[HSE06] near-interfacial V_O defect containing 2 added Cl atoms, a-SiO2 on a-InGaZnO4, 0.8 Å into the a-InGaZnO4 from interface 1 (remark: one site in one model; a lower structure may be missing; includes a wider rearrangement of the stack; not checked against measurements): binding energy (positive if bound) relative to 2 free Cl atoms (Fermi level at mid-gap of amorphous InGaZnO4) = 1.95 eV, binding energy (positive if bound) relative to 2 free Cl atoms (Fermi level at the CBM of amorphous InGaZnO4) = 4.57 eV
[HISS] near-interfacial V_O defect containing 2 added Cl atoms, a-HfO2 on a-In2O3, 0.6 Å into the a-In2O3 from interface 1 (remark: one site in one model; includes a wider rearrangement of the stack; not checked against measurements): binding energy (positive if bound) relative to 2 free Cl atoms (charge +1 before and after) = 3.28 eV, binding energy (positive if bound) relative to 2 free Cl atoms (charge 0 before and after) = 4.26 eV, binding energy (positive if bound) relative to 2 free Cl atoms (Fermi level at the CBM of amorphous In2O3) = 4.26 eV
[r²SCAN] near-interfacial V_O defect containing 2 added Cl atoms, a-Al2O3 on a-InGaZnO4, 0.6 Å into the a-Al2O3 from interface 1 (remark: one site in one model; a lower structure may be missing; not checked against measurements): binding energy (positive if bound) relative to 2 free Cl atoms (charge +2 before and after) = 1.02 eV, binding energy (positive if bound) relative to 2 free Cl atoms (Fermi level at the VBM of amorphous InGaZnO4) = 1.02 eV, binding energy (positive if bound) relative to 2 free Cl atoms (Fermi level at mid-gap of amorphous InGaZnO4) = 2.51 eV, binding energy (positive if bound) relative to 2 free Cl atoms (Fermi level at the CBM of amorphous InGaZnO4) = 4.02 eV